DFT results

When Ti_{i} migration in hexagonal GeO2 (path: the lowest for long-range travel, charge +2) is calculated with r2SCAN (remark: a doubtful electronic state; it may have changed its form; not checked against measurements), the migration barrier at -2% biaxial strain in the (001) plane is 2.149 eV.